{"compound": "orthorhombic Cs₂NiAs₂(100) slab", "space_group": "No. 63", "method": "r2SCAN+rVV10", "ionisation potential from a semi-local functional [eV]": 2.51, "EA (semi-local DFT) [eV]": 1.97}
{"compound": "tetragonal Nb₄VZnSb₂", "space_group": "No. 140", "method": "r2SCAN meta-GGA", "maximum atomic magnetic moment μ_max [μ_B]": 1.53, "volume magnetization μ_0M [T]": 0.00, "magnitude of the spin polarization at the Fermi level [%]": 0.00, "magnetic energy difference ΔE = E_other − E_FM (lowest-energy other order) [meV per magnetic atom]": -74}